| formula | theory | remark | Allen–Feldman κ at 600 K [W m⁻¹ K⁻¹] |
|---|---|---|---|
| glassy Sn₁₅Sb₃₃Se₅₂ (at.%) | r²SCAN+rVV10 | a learned potential made the glass; this method failed its lab check; its conductivities tend to be low | 0.197 |
| glassy Si₀.₈₉Ca₀.₁₁O₀.₇₂N₀.₇₈ | r²SCAN+rVV10 | a learned potential made the glass; this method failed its lab check; its conductivities tend to be low | 1.35 |